DFT results

- α-NbO2 (space group I41/a), Se dopant on an O site (Se_O), occupying 16f with 3 Nb neighbours at an average 2.04 Å: DFT (r2SCAN) closest selenium–niobium distance, charge state 0 2.41 Å, magnitude of the Se displacement from its lattice site for defect charge 0 0.11 Å